- wurtzite-derived cadmium germanium nitride, light: 520, lifetime: 1, gap: HSE06, bands: semilocal: AMSET (on r2SCAN's bands) mobility of electrons in the cell 806.9 cm²/(V s), mobility of holes in the cell 22.0 cm²/(V s)
- HgZn2In4Se9 in P1, No. 1: AMSET (on r2SCAN's bands) mobility of electrons in the cell 284.3 cm²/(V s), mobility of holes in the cell 28.4 cm²/(V s)
- Na3AcBi2Se6 in C2/m, No. 12, light: 520, lifetime: 1, gap: HSE06, bands: semilocal: AMSET (on r2SCAN's bands) mobility of electrons in the cell 5.1 cm²/(V s), mobility of holes in the cell 8.6 cm²/(V s)
- InGa7As8 in F-43m, No. 216: AMSET (on r2SCAN's bands) mobility of electrons in the cell 9990.3 cm²/(V s), mobility of holes in the cell 294.0 cm²/(V s)
- CdAlSbSe in R3m, No. 160: AMSET (on r2SCAN's bands) mobility of electrons in the cell 582.6 cm²/(V s), mobility of holes in the cell 179.9 cm²/(V s)
- Ga2SeS in R3m, light: 405, lifetime: 1, gap: HSE06, bands: semilocal: AMSET (on r2SCAN's bands) mobility of electrons in the cell 130.1 cm²/(V s), mobility of holes in the cell 74.0 cm²/(V s)
- Zn3TeSe2 in I-4m2, No. 119, light: lamp, lifetime: 1, gap: HSE06, bands: semilocal: AMSET (on r2SCAN's bands) mobility of electrons in the cell 531.3 cm²/(V s), mobility of holes in the cell 85.2 cm²/(V s)
- InGaSe2 in R3m, No. 160, light: sun, lifetime: 1, gap: HSE06, bands: semilocal: AMSET (on r2SCAN's bands) mobility of electrons in the cell 603.5 cm²/(V s), mobility of holes in the cell 107.3 cm²/(V s)
- Te2S6 in P2_1/c, No. 14, light: 450, lifetime: 1, gap: HSE06, bands: semilocal: AMSET (on r2SCAN's bands) mobility of electrons in the cell 13.1 cm²/(V s), mobility of holes in the cell 5.5 cm²/(V s)
- Ba4As2Te in Pnma, No. 62: AMSET (on r2SCAN's bands) mobility of electrons in the cell 18.1 cm²/(V s), mobility of holes in the cell 5.1 cm²/(V s)
- MgZn4Te4Se in R3m, No. 160, light: 520, lifetime: 1, gap: HSE06, bands: semilocal: AMSET (on r2SCAN's bands) mobility of electrons in the cell 526.1 cm²/(V s), mobility of holes in the cell 111.2 cm²/(V s)
- TlPb2O2I in P2_1/m, No. 11, light: 405, lifetime: 1, gap: HSE06, bands: semilocal: AMSET (on r2SCAN's bands) mobility of electrons in the cell 15.7 cm²/(V s), mobility of holes in the cell 2.6 cm²/(V s)
- In3Te4Br in Cc, No. 9: AMSET (on r2SCAN's bands) mobility of electrons in the cell 69.1 cm²/(V s), mobility of holes in the cell 24.6 cm²/(V s)
- ZnGa2SnN4 in Pna2_1, No. 33: AMSET (on r2SCAN's bands) mobility of electrons in the cell 1969.9 cm²/(V s), mobility of holes in the cell 58.1 cm²/(V s)
- SbI2Cl in P-1, No. 2, light: 405, lifetime: 1, gap: HSE06, bands: semilocal: AMSET (on r2SCAN's bands) mobility of electrons in the cell 4.8 cm²/(V s), mobility of holes in the cell 2.0 cm²/(V s)